Computed values

Within ωB97X-D3(BJ), the gas-phase conversion of Mo(NH2)2Cl2 to Mo(NH2)3Cl via protonolysis by NH3 with release of HCl is found to have a Mo-N distance (new bond in the first product) of 1.93 Å, a Mo-N Mayer bond order (new bond in the first product) of 1.12, a Hirshfeld charge on the Mo in the first product of 0.70 e, a H-Cl distance (new bond in the second product) of 1.28 Å and a H-Cl Mayer bond order (new bond in the second product) of 0.99.